Simulation summary

Calculations on GaSbTa<sub>2</sub>O<sub>8</sub> (P2) with HSE06+BSE yield a refractive index at 589 nm with excitons of 2.526.
Calculations on strontium hafnate (R-3) ((0001) plane strained biaxially by +1%) with HSE06+BSE yield a refractive index at 589 nm with excitons of 2.007.